First-principles data

* As on Ga's site near the interface of Al2O3 on cation-terminated In0.5Ga0.5As(001), 9.3 Å into the In0.5Ga0.5As from interface 2, the lower cation-terminated (001) face of In0.5Ga0.5As against Al2O3, at a site bonded to 4 As: HSE06 (remark: one site in one model; this method missed its lab check) vertical level above valence band of In0.5Ga0.5As (charge +1 to 0) 0.60 eV, relaxation energy after the vertical transition (charge +1 to 0) 0.15 eV, vertical level above valence band of In0.5Ga0.5As (charge 0 to +1) 0.30 eV, relaxation energy after the vertical transition (charge 0 to +1) 0.15 eV, mass-weighted displacement ΔQ between the charge states (+1/0) 2.6 amu^½ Å